Calculated properties

Formula; Symmetry; Case; Theory; Remark; Result
gaseous Co(vtms)(CO)(NO); -; name: carbonyl(nitrosyl)(vinyltrimethylsilane)cobalt; binary-encounter-Bethe (BEB) theory on Hartree-Fock orbitals with an ωB97M-V threshold; "not checked against measurements; its ionization threshold is unsure; Hartree-Fock's electronic state differs from DFT's, so it's rougher; spin-contaminated"; "peak electron-impact TICS 24.0 Å²; energy of the electron-impact ionisation cross-section maximum 86 eV"
TiSi; Pnma; Sn migration by the vacancy mechanism, on Si's site, paired with a vacancy of Si, axes b < c < a; r2SCAN; "not checked against measurements; activation energies built on it missed their lab check"; "migration energy along [100] 3.67 eV; upper bound on the barrier to 3D long-range migration, E_m 3.89 eV; highest saddle-point energy for solute jumps, relative to the most stable solute–vacancy pair 2.96 eV"
MgO; Fm-3m; Al on Mg's site next to interstitial H, charge +1, spin 1/2, about Cs symmetry, nucleus: O with 1 H at 1.91 Å and 6 Mg at 2.06 to 2.18 Å, 1.91 Å from the atom with the most spin, mean of 2 alike; DD-PBE0 on HSE06 geometries; this charge is never the stable one; "¹⁷O hyperfine coupling (A_xx + A_yy + A_zz)/3 -92.5 MHz; anisotropic part b of the ¹⁷O hyperfine interaction (A∥ = a_iso + 2b) -21.3 MHz; e²qQ/h for ¹⁷O -0.60 MHz; atomic spin population (Voronoi partitioning) 0.125 electrons"
bare anatase TiO2(101); -; reaction SiH(NMe2)3 → SiH(NMe2)2* + NMe2* (dissociative adsorption), 1.16 nm² cell; r2SCAN+rVV10; -; "saddle-point distance R(Si···O) of the bond formed in the reaction 1.74 angstrom; saddle-point distance R(N···Ti) of the bond formed in the reaction 2.10 angstrom; TS bond length of the scissile Si-N bond 2.24 angstrom"